HSE06 predicts that Ge15Si (space group P3m1) has a calculated largest Eg near the Fermi energy of 0.376 eV and a calculated energy gap between occupied and unoccupied states of 0.376 eV.
HSE06 gives HgCdS2 (space group Cm) a calculated largest Eg near the Fermi energy of 1.268 eV and a calculated energy gap between occupied and unoccupied states of 1.268 eV.